First-principles data

| formula | symmetry | theory | volume [Å^3/atom] |
|---|---|---|---|
| Y3SeBr7 | P3m1 | r²SCAN+rVV10 | 33.0 |
| tetragonal Ga₁₂AgY₃ | No. 123 | r²SCAN | 18.8 |